formula  system  method  remark  result
otherwise H-passivated Si(001)-2×1 surface  reaction SiH2Cl2(g) → SiHCl2* + H* (dissociative adsorption) at the two atoms of one dimer (bare Ge and bare Ge), surface cell area 2.36 nm²  transition-state theory on r2SCAN+rVV10  this method missed its lab check on barriers  lg(k/s⁻¹), adsorbed state → TS, at 800 °C 9.9; lg(k/s⁻¹), adsorbed state → TS, at 1000 °C 10.2
silicon (100)-(2×1) surface whose dimers each carry one NH2 and one H, with NH2 always on the same side of the row  etch step (*Si)2(*SiH)Si(NH2) + HF(g) + H2O(g) → (*Si)2SiF(NH2) + *SiH2 + H2O(g) (HF breaking the Si-Si dimer bond, with H2O as the proton's relay), 1.18 nm² supercell  transition-state theory on HSE06-D3(BJ)//r2SCAN+rVV10 with a ωB97M-V cluster correction  r2SCAN+rVV10 missed its lab check on barriers  log₁₀[k(25 °C)/s⁻¹] for reaction from the adsorbed complex -22.6; log₁₀[k(250 °C)/s⁻¹] for reaction from the adsorbed complex -7.6; log₁₀[k(600 °C)/s⁻¹] for reaction from the adsorbed complex 0.3
α-cristobalite SiO2(101) with 4.9 ≡Si-OH per nm² (one OH per surface Si bearing it)  etch step (*O)3Si(OH) + HF(g) + HF(g) → (*O)2SiF(OH) + *OH + HF(g) (HF breaking the Si-O back bond, with a second HF as the proton's relay), surface unit cell of 1.63 nm²  transition-state theory on HSE06-D3(BJ)//r2SCAN+rVV10  r2SCAN+rVV10 missed its lab check on barriers  log10 of the rate coefficient in s⁻¹ for crossing the activation barrier from the adsorbed state, 25 °C -12.7; log10 of the rate coefficient in s⁻¹ for crossing the activation barrier from the adsorbed state, 250 °C -2.1; log10 of the rate coefficient in s⁻¹ for crossing the activation barrier from the adsorbed state, 600 °C 3.6